First-principles data

Compound; Space group; Method; Result
FrAgSnCl5F; P1; DFT-HSE06; avg. NN distance (Cl) 2.448 Å
Cs2ZnCl3F2; No. 38; DFT-r2SCAN; avg. NN distance (Cl) 2.383 Å
Cs2PtIClBr2; Pm; DFT-HSE06; "avg. NN distance (Cl) 2.324 Å; avg. NN distance (I) 2.598 Å"
MoOBr3Cl; No. 1; r²SCAN+rVV10; avg. NN distance (Cl) 2.303 Å
KGeF2Cl; No. 11; DFT-PBEsol; avg. NN distance (Cl) 2.424 Å
RbLiH2Br2Cl2; No. 5; DFT-PBEsol; "avg. NN distance (Cl) 1.472 Å; avg. NN distance (Br) 1.828 Å"
Cs2HfBr2Cl3I; Fmm2; DFT-r2SCAN; avg. NN distance (Cl) 2.434 Å